Computed values

N12-SX run on Rb2HfCl6(10-11) slab (R-3), 11.6 Å slab finished: theoretical smallest direct gap = 5.686 eV
DFT-r2SCAN run on BaNiF6(11-20) slab (R-3m), 11.0 Å slab finished: surface energy = 0.30 J/m²
HSEsol run on Ti2VC(11-20) slab (P63/mmc), 5.9 Å slab finished: density of states within about 0.2 eV of the Fermi level = 0.363 states/eV per atom
DFT-r2SCAN run on YCoAl5 (P4/mmm), neutral Y vacancy, 28-atom supercell finished: mean outward shift of the defect site's first shell of neighbours = -0.105 Å, largest shift of a host atom = 0.138 Å